## reaction Al(N(CH3)2)(EtCp)* → Al(EtCp)* + N(CH3)2* on Al-terminated NiAl(100)
rev-vdW-DF2 results
breaking Al-N bond distance at the TS: 3.02 Å
modulus of the imaginary harmonic frequency of the transition structure on a rigid slab: 169 cm⁻¹
net Bader charge on the adsorbate in the activated complex: -3.37 e
ΔE_ZPE‡ for the forward reaction: -0.05 eV